{"formula": "trigonal BaTaVO₆", "sg": "#143", "xc": "r2SCAN meta-GGA", "ab-plane effective electron mass [m_e]": 8.8, "electron mass parallel to the c-axis [m_e]": 25}
{"formula": "monoclinic C₁₂H₁₅ClO₃S", "sg": "#5", "xc": "r2SCAN+rVV10", "me* (3° from a*) [m_e]": 0.79, "electron mass 3° off the c-axis [m_e]": 4.1, "effective mass of electrons along the crystallographic b axis [m_e]": 9.6}
{"formula": "tetragonal CuHg₂BS₄", "sg": "#82", "xc": "r2SCAN meta-GGA", "ab-plane effective electron mass [m_e]": 0.11, "electron mass parallel to the c-axis [m_e]": 0.19}
{"formula": "orthorhombic EuMnOSe", "sg": "#36", "xc": "r2SCAN meta-GGA", "electron mass parallel to the c-axis [m_e]": 0.73, "electron effective mass along [100] [m_e]": 1.4, "effective mass of electrons along the crystallographic b axis [m_e]": 2.0}